DFT results

* Nb2AlC MAX phase (P63/mmc), (11-20) surface, 4.7 Å film: DFT-PBEsol mean density of states in a window of roughly ±0.2 eV centred on EF 0.505 states/eV per atom
* VSe2 (P-3m1), sheet, 1 layer: DFT-r2SCAN mean density of states in a window of roughly ±0.2 eV centred on EF 0.444 states/eV per atom, spin polarization near the Fermi level 38.29 %, largest local spin magnetic moment μ_spin 1.167 μB
* LiAg₂Cd (Fm3̄m, cubic), (110) face, 4.6 Å thick film: PBEsol+D3(BJ) (remark: doubtful) mean density of states in a window of roughly ±0.2 eV centred on EF 0.367 states/eV per atom
* MgMnN₂ (I4̄2d, tetragonal), (110) face, 4.8 Å thick film: DFT-PBEsol (remark: doubtful) mean density of states in a window of roughly ±0.2 eV centred on EF 0.580 states/eV per atom
* Pt₃Au₂Cu, slab model of the (100) surface, slab thickness of about 9 Å, surface indexed in the ordered cell: DFT-PBEsol (remark: doubtful) mean density of states in a window of roughly ±0.2 eV centred on EF 0.713 states/eV per atom
* AuCuSn₈ (C222, orthorhombic), (010) face, 12.2 Å thick film: DFT-PBEsol mean density of states in a window of roughly ±0.2 eV centred on EF 0.504 states/eV per atom
* 1T-tantalum disulfide, two-dimensional (2D) nanosheet, 5-layer: r2SCAN+D3(BJ) mean density of states in a window of roughly ±0.2 eV centred on EF 0.515 states/eV per atom
* ZrSeTe (P3m1, trigonal): DFT-PBEsol mean density of states in a window of roughly ±0.2 eV centred on EF 0.266 states/eV per atom, average band velocity magnitude at EF 4.293 10⁵ m/s
* ordered Ga₀.₂Al₀.₈, slab model of the (001) surface, film thickness ~12 Å, {311}-oriented with respect to the parent cubic axes, Tl in place of the outermost Al: DFT (LDA) mean density of states in a window of roughly ±0.2 eV centred on EF 0.370 states/eV per atom
* MnPdNiAl (P4mm, tetragonal), (110) face, 8.3 Å thick film: DFT-PBE mean density of states in a window of roughly ±0.2 eV centred on EF 0.470 states/eV per atom, spin polarization near the Fermi level -8.12 %, largest local spin magnetic moment μ_spin 3.875 μB
* ordered W₀.₅Mo₀.₅ (P2₁/m, monoclinic): DFT (LDA) mean density of states in a window of roughly ±0.2 eV centred on EF 0.550 states/eV per atom, average band velocity magnitude at EF 7.204 10⁵ m/s
* copper (Fm3̄m, cubic), (001) face, 19.6 Å thick film: r2SCAN+rVV10 mean density of states in a window of roughly ±0.2 eV centred on EF 0.308 states/eV per atom
* TiTaGe₂Si₂ (F222, orthorhombic), (110) face, 8.4 Å thick film: vdW-DF mean density of states in a window of roughly ±0.2 eV centred on EF 0.608 states/eV per atom
* Ge₃C (P3m1, trigonal), (112̄0) face, 5.4 Å thick film: revPBE+D3(BJ) (remark: doubtful) mean density of states in a window of roughly ±0.2 eV centred on EF 0.248 states/eV per atom
* ferric oxide (R3̄c, rhombohedral): DFT-r2SCAN mean density of states in a window of roughly ±0.2 eV centred on EF 0.914 states/eV per atom, spin polarization near the Fermi level -33.52 %, largest local spin magnetic moment μ_spin 3.037 μB; vs experiment: Fe2O3 (α, corundum, R-3c): ordered moment = 5 μB (for Fe, approximate, neutron diffraction)
* Fe₄Ni (I4/m, tetragonal), (110) face, 4.4 Å thick film: DFT-PBEsol mean density of states in a window of roughly ±0.2 eV centred on EF 1.273 states/eV per atom, spin polarization near the Fermi level -65.91 %, largest local spin magnetic moment μ_spin 2.858 μB
* AgCu2Sn2 (C2/m): DFT-PBE mean density of states in a window of roughly ±0.2 eV centred on EF 0.334 states/eV per atom
* Si₂CGe (R3m, rhombohedral), (112̄0) face, 5.1 Å thick film: DFT (LDA) mean density of states in a window of roughly ±0.2 eV centred on EF 0.313 states/eV per atom
* AuIn4 (Ccce), (110) surface, 5.6 Å film: WC (remark: doubtful) mean density of states in a window of roughly ±0.2 eV centred on EF 0.554 states/eV per atom
* BaAl₄ (I4/mmm, tetragonal), (100) face, 11.3 Å thick film: WC mean density of states in a window of roughly ±0.2 eV centred on EF 0.427 states/eV per atom
* Hf₂Au (I4/mmm, tetragonal), (110) face, 9.1 Å thick film: DFT-PBE mean density of states in a window of roughly ±0.2 eV centred on EF 1.317 states/eV per atom
* Heusler ScAu₂In, (110) face, 9.5 Å thick film: DFT-PBEsol mean density of states in a window of roughly ±0.2 eV centred on EF 0.575 states/eV per atom
* ordered Hf₀.₈Zr₀.₂C (C2/m, monoclinic): DFT-PBE mean density of states in a window of roughly ±0.2 eV centred on EF 0.137 states/eV per atom
* marcasite-type nickel diantimonide, (010) face, 12.7 Å thick film: DFT-PBEsol mean density of states in a window of roughly ±0.2 eV centred on EF 0.552 states/eV per atom
* EuCd₂As₂ (P3̄m1, trigonal), (0001) face, 14.5 Å thick film: DFT-PBE (remark: doubtful) mean density of states in a window of roughly ±0.2 eV centred on EF 0.355 states/eV per atom, spin polarization near the Fermi level 89.21 %
* W₂Mo (Fmmm, orthorhombic), (001) face, 13.4 Å thick film: PW91 mean density of states in a window of roughly ±0.2 eV centred on EF 0.652 states/eV per atom
* CuPt-type PtAg, (112̄0) face, 5.6 Å thick film: DFT-PBEsol (remark: doubtful) mean density of states in a window of roughly ±0.2 eV centred on EF 0.609 states/eV per atom
* Zr₂Ir (I4/mcm, tetragonal), (101) face, 4.3 Å thick film: DFT (LDA) mean density of states in a window of roughly ±0.2 eV centred on EF 1.225 states/eV per atom
* PdPt₃ (Pm3̄m, cubic): DFT-PBEsol mean density of states in a window of roughly ±0.2 eV centred on EF 1.823 states/eV per atom, average band velocity magnitude at EF 3.099 10⁵ m/s
* α-zirconium (P6₃/mmc, hexagonal), (0001) face, 7.7 Å thick film: DFT-PBEsol mean density of states in a window of roughly ±0.2 eV centred on EF 1.635 states/eV per atom
* CuH2 (P42/mnm), (100) surface, 12.5 Å film: DFT (LDA) mean density of states in a window of roughly ±0.2 eV centred on EF 0.144 states/eV per atom
* YRu2Si2 (I4/mmm), (100) surface, 4.1 Å film: DFT-PBEsol mean density of states in a window of roughly ±0.2 eV centred on EF 0.983 states/eV per atom